Computed values

larsenite (ZnPbSiO4) | r2SCAN+U, scaled to measurement | energy of Mn²⁺'s emission from r2SCAN+U 1.70 eV
Ni6MnHf in No. 225 | r²SCAN | largest atomic moment 3.70 μB | magnetisation 0.67 T | size of the spin polarisation at Fermi level 10 % | lead of parallel spins over the best other order 169 meV per magnetic atom
SnGa2ZnO6 in No. 146 | r²SCAN | net moment 0.00 μB per atom
AcTiO3 in Pm-3m | r²SCAN | shear modulus 78 GPa | Young's modulus 205 GPa
V2Zr2C3 in No. 12, N(i) | r²SCAN | binding energy of one added N atom 1.65 eV | volume that one added N atom takes up -0.5 Å³ | change of the cell's net moment with one N atom added 0.00 μB
Co4CeB(10-12) in No. 191 | r²SCAN | surface energy 2.16 J/m²
Al24Ga7BiN32 in No. 8 | r2SCANh | calculated band gap with spin-orbit coupling 2.69 eV | density 4.31 g/cm³ | energy above competing phases 74 meV/atom
Zr15VSi16 in Cm | GGA-PBEsol | net moment 0.00 μB per atom
SnNiDy(2 1 0) in No. 62, no spin | r²SCAN | work function 3.66 eV
SnHfCu2(1 1 0) in No. 225 | r²SCAN | adsorption energy of whole H2O in r2SCAN -1.04 eV
PdMn7Cu8O16 in No. 2 | r2SCAN+U (remark: the magnetic order is undecided) | largest atomic moment 3.39 μB | magnetisation 0.09 T | lead of parallel spins over the best other order -25 meV per magnetic atom
ZnCu2SiTeS3 in No. 8 | HSE | net moment 0.00 μB per atom